r2SCAN+rVV10 predicts that Ge₂N₂O(010) surface [Cmc2₁, No. 36] (remark: may be polar) has a surface energy per unit area of 1.95 J/m^2.
r2SCAN+U gives As₁₆Ba₇CuFe₈O₄₄ [P1, No. 1] a ρ of 4.62 g cm⁻³ and an E_compound − E_competing phases of 40 meV atom⁻¹.
r²SCAN gives H at an interstitial site (Hᵢ) in Be₄Ni₅Zn [R3̄m, No. 166] a H binding energy (one added atom) of -0.59 eV, an effective volume of one added hydrogen atom of 3.3 Å3 and a net cell magnetic moment change ΔM for one added H atom of -2.29 μB.
r²SCAN predicts that Ca₃O₅Si [P4/nmm, No. 129] has a compression modulus of 116 GPa.
HSEsol predicts that Cl₃₂Cs₁₅CuI₁₆Pd₈ [Cm, No. 8] has an E_form of -1.18 eV per atom.
r²SCAN gives the (112) surface of YNiO3 [Pnma] a surface energy per unit area of 1.50 J/m^2.
r2SCAN, of the electrons alone, at long wavelengths predicts that CeHfO₁₆Th₆ [F4̄3m, No. 216] has a refractive index anisotropy (Δn) of 0.000 and an optical index n of 2.190.
r2SCAN+rVV10 gives HoAsO4 [I41/a] (remark: 4f moments left out) a magnetic moment per atom of 0.00 μ_B/atom.
r²SCAN predicts that As₃Au₃CaNa₂ [R3̄c, No. 167] has an elastic shear modulus of 21 GPa and an E-modulus of 54 GPa.
r2SCAN+rVV10 predicts that the (001) surface of KSc3O5 [Pnma] has a surface energy per unit area of 0.91 J/m^2.
r²SCAN predicts that a neutral O vacancy in BaSr3Mn2Ti2O12 [P63/mmc] has a change in net magnetic moment per vacancy of 0.00 μB.
r²SCAN gives InLi₆N₃ [Pnma, No. 62] an E_form of -0.44 eV per atom.
r2SCAN+rVV10 gives Cr₂Te₄Zr [Cm, No. 8] a maximum magnetic moment on an individual atom of 3.74 μB, a saturation magnetic polarisation J_s of 0.50 T, an absolute value of the spin polarization at E_F of 57 % and a magnetic energy difference ΔE = E_other − E_FM (lowest-energy other order) of 42 meV per magnetic atom.
HSE predicts that Bi₂S₅Sb₄Se₂Te₄Zn₂ [P3̄m1, No. 164] has a calculated min. direct gap of 0.81 eV and a calculated SOC-corrected band gap of 0.36 eV.
r2SCAN+U predicts that CuO₄V [C2/c, No. 15] has a magnetic moment per atom of 0.00 μ_B/atom.
r²SCAN predicts that the (11-20) surface of Al3BC3 [R3c] has a surface energy per unit area of 1.69 J/m^2.
r²SCAN predicts that a neutral O vacancy (V_O) in Ba₂LuO₆Ta [I4/m, No. 87] has a change in net magnetic moment per vacancy of 0.00 μB.
r²SCAN gives C₃N₃ThZr₅ [P2₁/m, No. 11] a magnetic moment per atom of 0.00 μ_B/atom.
r²SCAN predicts that AgO₃Ta [R3̄c, No. 167] has a ρ of 9.23 g cm⁻³, an E_compound − E_competing phases of -1 meV atom⁻¹ and a cohesive energy E_c of 6.07 eV per atom. In experiments on AgO3Ta (perovskite type), the density is 9.244 g/cm³ (X-ray cell volume).
r²SCAN gives Ba4TaN4 [C2/c] (remark: the magnetic order is undecided) a maximum magnetic moment on an individual atom of 0.05 μB and a saturation magnetic polarisation J_s of 0.06 T.
r²SCAN predicts that Ge₂SiSn [R3m, No. 160] has a magnetic moment per atom of 0.00 μ_B/atom.
r²SCAN predicts that Ni3AuN [Pm-3m] has a cell volume per atom of 11.0 Å3/atom.
r²SCAN predicts that Al₈CaNi₇ [R3m, No. 160] has a ρ of 5.01 g cm⁻³, an E_compound − E_competing phases of 42 meV atom⁻¹, a cohesive energy E_c of 4.55 eV per atom and a DOS at E_F of 0.45 per eV per atom.
r²SCAN predicts that CrB-type BV [Cmcm, No. 63] has a r2SCAN square-wire resistivity ρ (w = 8 nm, T = 300 K) of 22.2 μΩ cm.
G0W0 with spin-orbit coupling gives HfZr3Sn4O12 [Pc] a calculated bandgap energy of 2.25 eV.
r²SCAN predicts that MgTa10O26 [Pc] has a compression modulus of 215 GPa.
r2SCAN+rVV10 gives Ca₂SSe [R3̄m, No. 166] an E_form of -2.41 eV per atom.
r²SCAN gives C₂HfTa₂ [Fddd, No. 70] an elastic shear modulus of 100 GPa and an E-modulus of 263 GPa.
r²SCAN gives MgO₉Zr₄ [I4̄, No. 82] an E_form of -3.61 eV per atom.
HSE gives CsAgUSe3 [Cmcm] a calculated min. direct gap of 2.04 eV.
r²SCAN predicts that Ni₆Sn₅Zr₅ [I4̄m2, No. 119] has a compression modulus of 137 GPa.
r2SCANh predicts that O₄₀PdSn₄Ti₁₅ [P1̄, No. 2] has an E_form of -2.89 eV per atom.